Computed values

Formula & Space group & Theory & Result \\
\hline
CuLiTe & P4/nmm & DFT-HSE06 & calculated direct gap Eg^dir 2.20 eV; crystal density 5.68 g/cm3 \\
SnCuAc₂O₆ & P2₁/c & r2SCAN+rVV10 & net magnetic moment μ 0.00 μB per atom \\
Rh₂LuCa₂ & Immm & DFT-PBE & calculated band gap 0.00 eV \\
VHfNaSe₄ & Cm & r2SCAN+rVV10 & calculated band gap 0.23 eV \\